{"formula": "Y2Sc2CSb2", "sg": "I4/mmm, No. 139", "case": "(100) facet, 6.7 Å thick film", "xc": "PET-MAD-S 1.6 (machine-learned potential)", "surface energy per unit area [J m-2]": 1.17}
{"formula": "Y4SiAs2Se", "sg": "I-4m2, No. 119", "case": "(100) facet, 5.7 Å thick film", "xc": "LDA", "remark": "doubtful: it includes the strain energy of another functional's geometry", "surface energy per unit area [J m-2]": 0.91}
{"formula": "Zr2Co3Si4", "sg": "Cmce", "case": "(110) surface, 9.6 Å film", "xc": "HSE06", "remark": "doubtful: it includes the strain energy of another functional's geometry", "surface energy per unit area [J m-2]": 2.46}
{"formula": "vacancy-ordered double perovskite Cs2TeCl6", "sg": "Fm-3m", "case": "(111) surface, 6.0 Å film", "xc": "LDA", "remark": "doubtful: it includes the strain energy of another functional's geometry", "surface energy per unit area [J m-2]": 0.11}
{"formula": "PtAu3", "sg": "I4/mmm, No. 139", "case": "(100) facet, 10.3 Å thick film", "xc": "HSE06", "remark": "doubtful: it includes the strain energy of another functional's geometry", "surface energy per unit area [J m-2]": 1.23}
{"formula": "Ca3NiIn3Ge2", "sg": "P-62m, No. 189", "case": "(10-10) facet, 18.9 Å thick film", "xc": "HSE06", "remark": "doubtful: it includes the strain energy of another functional's geometry", "surface energy per unit area [J m-2]": 0.97}
{"formula": "YScIn2N4", "sg": "P21/m", "case": "(010) surface, 8.3 Å film", "xc": "r²SCAN+SOC", "remark": "doubtful: it includes the strain energy of another functional's geometry", "surface energy per unit area [J m-2]": 2.20}
{"formula": "Mn2Au3Al", "sg": "P4mm", "case": "(110) surface, 4.8 Å film", "xc": "PBEsol", "surface energy per unit area [J m-2]": 1.04}
{"formula": "Zr2TaMoC4", "sg": "R3m, No. 160", "case": "(11-20) facet, 8.0 Å thick film", "xc": "PBEsol", "surface energy per unit area [J m-2]": 3.17}
{"formula": "MgNi5", "sg": "Cmmm, No. 65", "case": "(010) facet, 10.7 Å thick film", "xc": "EAM (force field)", "surface energy per unit area [J m-2]": 2.10}
{"formula": "Rh3In", "sg": "Pmmn", "case": "(100) surface, 4.5 Å film", "xc": "HSE12", "remark": "doubtful: it includes the strain energy of another functional's geometry", "surface energy per unit area [J m-2]": 1.42}
{"formula": "HfPt3Pd4", "sg": "Immm", "case": "(100) surface, 9.8 Å film", "xc": "r2SCAN", "surface energy per unit area [J m-2]": 2.01}
{"formula": "Sr2MnO3Cl", "sg": "P4/nmm, No. 129", "case": "(100) facet, 9.6 Å thick film", "xc": "r2SCAN", "surface energy per unit area [J m-2]": 0.89}
{"formula": "Nb4SnSe8", "sg": "F-43m", "case": "(001) surface, 5.3 Å film", "xc": "HSE06", "remark": "doubtful: it includes the strain energy of another functional's geometry", "surface energy per unit area [J m-2]": 0.26}
{"formula": "Ta10Ge7", "sg": "P-31m, No. 162", "case": "(10-11) facet, 8.4 Å thick film", "xc": "r²SCAN-L", "remark": "doubtful: it includes the strain energy of another functional's geometry", "surface energy per unit area [J m-2]": 1.69}
{"formula": "ScPdGa", "sg": "P-62m, No. 189", "case": "(10-10) facet, 18.9 Å thick film", "xc": "WC", "remark": "doubtful: it includes the strain energy of another functional's geometry", "surface energy per unit area [J m-2]": 1.83}